First-principles data

1. Ti3W2NiCu3 (I4mm, tetragonal): phonons alone in r2SCAN, at 300 K r2SCAN electron mean free path at 300 K 7.5 nm
2. Zr2AlN (P63/mmc): phonons alone in r2SCAN, at 300 K r2SCAN electron mean free path at 300 K 7.1 nm
3. LaNi2Ir3 (P6/mmm, hexagonal): phonons alone in r2SCAN, at 300 K r2SCAN electron mean free path at 300 K 4.3 nm
4. Zr3Ta8C7 (P-3m1): phonons alone in r2SCAN, at 300 K r2SCAN electron mean free path at 300 K 15.5 nm
5. Hf2MoAl3 (R-3m): phonons alone in r2SCAN, at 300 K r2SCAN electron mean free path at 300 K 4.4 nm